DFT results

1. TlIF4 (I4/mcm): DFT-HSE06 magnetic moment 0.0 Bohr magnetons per atom
2. KLiWO4 (lithium potassium tungstate) (P63): DFT-r2SCAN volumetric mass density 4.00 g cm⁻³, decomposition energy ΔE_d (compound minus competing phases) 14 meV/atom, cohesive energy 5.50 eV/atom
3. OsNbB2 (Amm2): DFT-r2SCAN E_form -0.4 eV/atom
4. HgSrSeS (Cm): r2SCANh E_form -1.3 eV/atom
5. Pt2Ge (I4/mmm): DFT-PBEsol electron-phonon-coupling-weighted log-average phonon energy 8.6 meV, λ⟨ω²⟩ 46 meV²
6. TaBiS2 (P63/mmc): DFT-r2SCAN root-mean-square Fermi speed ⟨v_F²⟩^(1/2) 10.81 10⁵ m/s, ω_p,mid/ω_p,min 3.2
7. Sn2CuZr (P4/nmm): DFT-r2SCAN magnetic moment 0.0 Bohr magnetons per atom
8. D022 Pd3Ta (I4/mmm): DFT-r2SCAN resistivity ρ at 300 K 10 μΩ cm